DFT-PBEsol run on Zn2CdWO6 [Imm2] (remark: doubtful) finished: directionally averaged hole effective mass (harmonic mean) = 1.277 m_e
DFT (r2SCAN) run on L12 VRh3 finished: E_form = -0.42 eV per atom